β-Si3N4 in P63/m, Hf on Si's site next to Mg on Si's site, net spin 0 μB at charge 0 and 1 μB at charge -1; HISS (remark: a lower electronic state was found; such values missed their lab check); Franck–Condon relaxation energy in charge state 0 after a vertical transition from charge state -1 1.98 eV; Franck–Condon relaxation energy in charge state -1 after a vertical transition from charge state 0 3.90 eV
zinc blende gallium phosphide in F-43m, P monovacancy, μ_tot(q = +3) = 0 μB, μ_tot(q = +2) = 1 μB; HSE06 (remark: one charge is never the lowest (negative U); such values missed their lab check); Franck–Condon relaxation energy in charge state +3 after a vertical transition from charge state +2 0.47 eV; SHR in charge state +3, from the geometry of charge state +2 32; effective phonon energy ħΩ in charge state +3, along the +3/+2 configuration coordinate 14 meV; Franck–Condon relaxation energy in charge state +2 after a vertical transition from charge state +3 0.37 eV; SHR in charge state +2, from the geometry of charge state +3 27; effective phonon energy ħΩ in charge state +2, along the +3/+2 configuration coordinate 13 meV
cubic cadmium telluride, Ru on the Cd site, μ_tot(q = 0) = 4 μB, μ_tot(q = -1) = 3 μB; HISS (remark: such values missed their lab check); Franck–Condon relaxation energy in charge state 0 after a vertical transition from charge state -1 0.14 eV; SHR in charge state 0, from the geometry of charge state -1 9.7; effective phonon energy ħΩ in charge state 0, along the 0/-1 configuration coordinate 13 meV; Franck–Condon relaxation energy in charge state -1 after a vertical transition from charge state 0 0.14 eV; SHR in charge state -1, from the geometry of charge state 0 9.6; effective phonon energy ħΩ in charge state -1, along the 0/-1 configuration coordinate 13 meV
hexagonal La2O3 in P-3m1, C on O's site, net spin 0 μB at charge +4 and 1 μB at charge +3, in a metastable form at charge +4; HISS (remark: one charge is never the lowest (negative U); such values missed their lab check); Franck–Condon relaxation energy in charge state +4 after a vertical transition from charge state +3 1.43 eV; SHR in charge state +4, from the geometry of charge state +3 42; effective phonon energy ħΩ in charge state +4, along the +4/+3 configuration coordinate 30 meV; Franck–Condon relaxation energy in charge state +3 after a vertical transition from charge state +4 1.37 eV; SHR in charge state +3, from the geometry of charge state +4 42; effective phonon energy ħΩ in charge state +3, along the +4/+3 configuration coordinate 28 meV
monoclinic gallium oxide, Se on the O site, 4-fold Ga-coordinated O site, mean distance 2.01 Å, total magnetic moment 0 μB for q = +6 and 1 μB for q = +5; HSE06 (remark: it has rearranged away from the named sites; one charge is never the lowest (negative U); an unsure charge correction; such values missed their lab check); Franck–Condon relaxation energy in charge state +6 after a vertical transition from charge state +5 2.19 eV; SHR in charge state +6, from the geometry of charge state +5 41; effective phonon energy ħΩ in charge state +6, along the +6/+5 configuration coordinate 50 meV; effective phonon energy ħΩ in charge state +5, along the +6/+5 configuration coordinate 32 meV
sinoite (disilicon dinitride oxide), P on the Si site, μ_tot(q = +1) = 0 μB, μ_tot(q = 0) = 1 μB; r2SCAN (remark: one charge is never the lowest (negative U); from an extrapolated curve; such values missed their lab check); Franck–Condon relaxation energy in charge state 0 after a vertical transition from charge state +1 2.19 eV; SHR in charge state 0, from the geometry of charge state +1 42
4H-silicon carbide, pair made of Mg on the Si site and the H interstitial, Si(k) site, total magnetization 1 μ_B (q = 0) and 0 μ_B (q = -1); HISS (remark: such values missed their lab check); Franck–Condon relaxation energy in charge state 0 after a vertical transition from charge state -1 0.42 eV; SHR in charge state 0, from the geometry of charge state -1 6.2; effective phonon energy ħΩ in charge state 0, along the 0/-1 configuration coordinate 60 meV; Franck–Condon relaxation energy in charge state -1 after a vertical transition from charge state 0 0.48 eV; SHR in charge state -1, from the geometry of charge state 0 6.8; effective phonon energy ħΩ in charge state -1, along the 0/-1 configuration coordinate 64 meV
bixbyite indium oxide in Ia-3, pair made of Zn on the In site and an In monovacancy, at In sites with 6 O neighbors (average 2.18 Å) and 6 O neighbors (average 2.19 Å), spin moment 2 μB in the 0 charge state and 1 μB in the -1 charge state; HSE06 (remark: from an extrapolated curve; such values missed their lab check); Franck–Condon relaxation energy in charge state -1 after a vertical transition from charge state 0 1.81 eV; SHR in charge state -1, from the geometry of charge state 0 57
monoclinic hafnium oxide, pair made of Ca on the Hf site and the F interstitial, N↑ − N↓ equivalent to 1 μB at q = -2 and 0 μB at q = -3, higher-lying local minimum at q = -3; DD-r2SCAN (remark: one charge is never the lowest (negative U); such values missed their lab check); Franck–Condon relaxation energy in charge state -2 after a vertical transition from charge state -3 1.57 eV; SHR in charge state -2, from the geometry of charge state -3 43; effective phonon energy ħΩ in charge state -2, along the -2/-3 configuration coordinate 33 meV; Franck–Condon relaxation energy in charge state -3 after a vertical transition from charge state -2 1.86 eV; SHR in charge state -3, from the geometry of charge state -2 52; effective phonon energy ħΩ in charge state -3, along the -2/-3 configuration coordinate 32 meV
diamond cubic silicon, pair made of a substitutional Se dopant and a substitutional Te dopant, μ_tot(q = +2) = 0 μB, μ_tot(q = +1) = 1 μB; HISS (remark: such values missed their lab check); Franck–Condon relaxation energy in charge state +2 after a vertical transition from charge state +1 0.04 eV; SHR in charge state +2, from the geometry of charge state +1 1.7; effective phonon energy ħΩ in charge state +2, along the +2/+1 configuration coordinate 21 meV; Franck–Condon relaxation energy in charge state +1 after a vertical transition from charge state +2 0.03 eV; SHR in charge state +1, from the geometry of charge state +2 1.6; effective phonon energy ħΩ in charge state +1, along the +2/+1 configuration coordinate 21 meV
diamond (carbon), pair made of a substitutional Mg dopant and the vacancy, μ_tot(q = +1) = 1 μB, μ_tot(q = 0) = 0 μB; HSE06 (remark: the spin is unsure; may be a broken-symmetry spin state; such values missed their lab check); Franck–Condon relaxation energy in charge state +1 after a vertical transition from charge state 0 0.12 eV; SHR in charge state +1, from the geometry of charge state 0 1.4; effective phonon energy ħΩ in charge state +1, along the +1/0 configuration coordinate 88 meV; Franck–Condon relaxation energy in charge state 0 after a vertical transition from charge state +1 0.13 eV; SHR in charge state 0, from the geometry of charge state +1 1.4; effective phonon energy ħΩ in charge state 0, along the +1/0 configuration coordinate 91 meV
antiferrodistortive strontium titanate, Ti monovacancy, μ_tot(q = -3) = 1 μB, μ_tot(q = -4) = 0 μB; r2SCAN (remark: one charge is never the lowest (negative U); one charge would lose its carrier to a band; depends on the cell's size; may include a distortion of the host itself; from an extrapolated curve; such values missed their lab check); Franck–Condon relaxation energy in charge state -3 after a vertical transition from charge state -4 1.25 eV; SHR in charge state -3, from the geometry of charge state -4 36
baddeleyite (zirconia), Pd on the Zr site, μ_tot(q = -3) = 1 μB, μ_tot(q = -4) = 0 μB; HSE06 (remark: it has rearranged away from the named sites; a lower electronic state was found; such values missed their lab check); Franck–Condon relaxation energy in charge state -3 after a vertical transition from charge state -4 1.83 eV; Franck–Condon relaxation energy in charge state -4 after a vertical transition from charge state -3 1.72 eV
alpha-quartz SiO2 in P3221, P on Si's site next to P on Si's site, net spin 1 μB at charge +1 and 0 μB at charge 0; r2SCAN (remark: one charge is never the lowest (negative U); such values missed their lab check); Franck–Condon relaxation energy in charge state +1 after a vertical transition from charge state 0 1.90 eV; Franck–Condon relaxation energy in charge state 0 after a vertical transition from charge state +1 2.31 eV
theta-alumina, Si on the Al site, 4-fold O-coordinated Al site, mean distance 1.77 Å, total magnetic moment 0 μB for q = +1 and 1 μB for q = 0; DD-r2SCAN (remark: one charge is never the lowest (negative U); from an extrapolated curve; such values missed their lab check); Franck–Condon relaxation energy in charge state 0 after a vertical transition from charge state +1 2.69 eV; SHR in charge state 0, from the geometry of charge state +1 38
germanium-I, pair made of a substitutional S dopant and the vacancy, μ_tot(q = 0) = 0 μB, μ_tot(q = -1) = 1 μB; DD-r2SCAN (remark: the spin is unsure; depends on the cell's size; such values missed their lab check); Franck–Condon relaxation energy in charge state 0 after a vertical transition from charge state -1 0.03 eV; SHR in charge state 0, from the geometry of charge state -1 3.5; effective phonon energy ħΩ in charge state 0, along the 0/-1 configuration coordinate 9 meV; Franck–Condon relaxation energy in charge state -1 after a vertical transition from charge state 0 0.05 eV; SHR in charge state -1, from the geometry of charge state 0 4.8; effective phonon energy ħΩ in charge state -1, along the 0/-1 configuration coordinate 10 meV
cubic Y2O3 in Ia-3, Al on Y's site, on the Y site with 6 O neighbours at a mean 2.28 Å, net spin 0 μB at charge 0 and 1 μB at charge -1; HISS (remark: from an extrapolated curve; such values missed their lab check); Franck–Condon relaxation energy in charge state -1 after a vertical transition from charge state 0 1.14 eV; SHR in charge state -1, from the geometry of charge state 0 29
hafnon (hafnium silicate), La on the Hf site, μ_tot(q = +1) = 2 μB, μ_tot(q = 0) = 1 μB; HSE06 (remark: from an extrapolated curve; such values missed their lab check); Franck–Condon relaxation energy in charge state 0 after a vertical transition from charge state +1 1.65 eV; SHR in charge state 0, from the geometry of charge state +1 47
rutile TiO2 in P42/mnm, Tc on Ti's site, net spin 3 μB at charge 0 and 2 μB at charge -1; r2SCAN (remark: one charge would lose its carrier to a band; depends on the cell's size; such values missed their lab check); Franck–Condon relaxation energy in charge state 0 after a vertical transition from charge state -1 0.73 eV; SHR in charge state 0, from the geometry of charge state -1 17; effective phonon energy ħΩ in charge state 0, along the 0/-1 configuration coordinate 32 meV; effective phonon energy ħΩ in charge state -1, along the 0/-1 configuration coordinate 26 meV
HfZrO4 in Pc, Sc on Hf's site, net spin 1 μB at charge 0 and 0 μB at charge -1; HSE06 (remark: the same atoms are lower as another defect; from an extrapolated curve; such values missed their lab check); Franck–Condon relaxation energy in charge state 0 after a vertical transition from charge state -1 1.05 eV; SHR in charge state 0, from the geometry of charge state -1 28
MgO in Fm-3m, Os on Mg's site, net spin 1 μB at charge +1 and 0 μB at charge 0; r2SCAN (remark: such values missed their lab check); Franck–Condon relaxation energy in charge state +1 after a vertical transition from charge state 0 1.12 eV; SHR in charge state +1, from the geometry of charge state 0 14; effective phonon energy ħΩ in charge state +1, along the +1/0 configuration coordinate 77 meV; Franck–Condon relaxation energy in charge state 0 after a vertical transition from charge state +1 1.17 eV; SHR in charge state 0, from the geometry of charge state +1 15; effective phonon energy ħΩ in charge state 0, along the +1/0 configuration coordinate 76 meV
wurtzite aluminum nitride in P6_3mc, pair made of Mg on the Al site and the H interstitial, N↑ − N↓ equivalent to 0 μB at q = 0 and 1 μB at q = -1, higher-lying local minimum at q = -1; HSE06 (remark: one charge is never the lowest (negative U); from an extrapolated curve; such values missed their lab check); Franck–Condon relaxation energy in charge state -1 after a vertical transition from charge state 0 2.10 eV
wurtzite zinc oxide in P6_3mc, P on the O site, μ_tot(q = +1) = 0 μB, μ_tot(q = 0) = 1 μB; r2SCAN (remark: one charge is never the lowest (negative U); the spin is unsure; a lower electronic state was found; such values missed their lab check); Franck–Condon relaxation energy in charge state +1 after a vertical transition from charge state 0 0.47 eV
wurtzite gallium nitride, pair made of B on the Ga site and Fe on the Ga site, μ_tot(q = 0) = 5 μB, μ_tot(q = -1) = 4 μB; DD-r2SCAN (remark: such values missed their lab check); Franck–Condon relaxation energy in charge state 0 after a vertical transition from charge state -1 0.58 eV; SHR in charge state 0, from the geometry of charge state -1 8.7; effective phonon energy ħΩ in charge state 0, along the 0/-1 configuration coordinate 61 meV; Franck–Condon relaxation energy in charge state -1 after a vertical transition from charge state 0 0.56 eV; SHR in charge state -1, from the geometry of charge state 0 8.8; effective phonon energy ħΩ in charge state -1, along the 0/-1 configuration coordinate 58 meV
rhombohedral lanthanum aluminate in R-3c, Ni on the Al site, μ_tot(q = 0) = 1 μB, μ_tot(q = -1) = 2 μB; DD-r2SCAN (remark: such values missed their lab check); Franck–Condon relaxation energy in charge state 0 after a vertical transition from charge state -1 1.16 eV; SHR in charge state 0, from the geometry of charge state -1 24; effective phonon energy ħΩ in charge state 0, along the 0/-1 configuration coordinate 43 meV; Franck–Condon relaxation energy in charge state -1 after a vertical transition from charge state 0 1.36 eV; SHR in charge state -1, from the geometry of charge state 0 27; effective phonon energy ħΩ in charge state -1, along the 0/-1 configuration coordinate 44 meV
IGZO (InGaZnO4) in P2/m, pair made of Hf on the In site and interstitial O, cation-ordered structure, In site coordinated by 6 O, average distance 2.19 Å, total magnetic moment 0 μB for q = +1 and 1 μB for q = 0, metastable configuration for q = +1; r2SCAN (remark: a lower electronic state was found; one charge is never the lowest (negative U); from an extrapolated curve; such values missed their lab check); Franck–Condon relaxation energy in charge state 0 after a vertical transition from charge state +1 2.74 eV; SHR in charge state 0, from the geometry of charge state +1 85
cubic BAs in F-43m, Mn on B's site, net spin 3 μB at charge +1 and 4 μB at charge 0; DD-r2SCAN (remark: may be a broken-symmetry spin state; such values missed their lab check); Franck–Condon relaxation energy in charge state +1 after a vertical transition from charge state 0 0.07 eV; SHR in charge state +1, from the geometry of charge state 0 3.3; effective phonon energy ħΩ in charge state +1, along the +1/0 configuration coordinate 20 meV; Franck–Condon relaxation energy in charge state 0 after a vertical transition from charge state +1 0.08 eV; SHR in charge state 0, from the geometry of charge state +1 3.7; effective phonon energy ħΩ in charge state 0, along the +1/0 configuration coordinate 22 meV
h-boron nitride in P6_3/mmc, Si on the B site, μ_tot(q = +1) = 0 μB, μ_tot(q = 0) = 1 μB; HISS (remark: such values missed their lab check); Franck–Condon relaxation energy in charge state +1 after a vertical transition from charge state 0 1.98 eV
zinc blende gallium arsenide, pair made of Be on the Ga site and an As monovacancy, μ_tot(q = -1) = 1 μB, μ_tot(q = -2) = 0 μB; HSE06 (remark: one charge is never the lowest (negative U); the pair isn't bound at some charges; such values missed their lab check); Franck–Condon relaxation energy in charge state -1 after a vertical transition from charge state -2 0.38 eV; Franck–Condon relaxation energy in charge state -2 after a vertical transition from charge state -1 0.49 eV
cubic scandium oxide, Al on the Sc site, 6-fold O-coordinated Sc site, mean distance 2.12 Å, total magnetic moment 0 μB for q = 0 and 1 μB for q = -1; DD-r2SCAN (remark: such values missed their lab check); Franck–Condon relaxation energy in charge state 0 after a vertical transition from charge state -1 1.36 eV; SHR in charge state 0, from the geometry of charge state -1 27; effective phonon energy ħΩ in charge state 0, along the 0/-1 configuration coordinate 46 meV; effective phonon energy ħΩ in charge state -1, along the 0/-1 configuration coordinate 42 meV; 0 K emission peak width (FWHM) for capture of a VBM hole by the -1 charge state 0.65 eV